Simulation summary

Calculations on the (001) surface of MgPb (C2/m) (5.4 Å film) with GGA-PBE yield a surface energy per unit area of 0.4 J m-2. Calculations on the (1 1 1) surface plane of vacancy-ordered double perovskite cesium hexachlorostannate(IV) (t<sub>film</sub> = 6.2 Å) with PET-OMAD-S+D3(BJ) (machine-learned potential) yield a surface energy per unit area of 0.2 J m-2. With r²SCAN, we obtain for trigonal Al<sub>6</sub>P<sub>2</sub>NAs<sub>3</sub> (P31m) a hole conductivity effective mass (directional harmonic mean) of 0.349 m_0 and a formation energy referenced to the P3m1 phases of Al<sub>2</sub>PAs and Al<sub>2</sub>NAs of -39.59 meV atom⁻¹. With GGA-PBE, we obtain for the (1 0 0) surface plane of tetragonal bismuth oxytelluride (I4/mmm) (t<sub>film</sub> = 5.9 Å) a work function φ of 3.7 eV.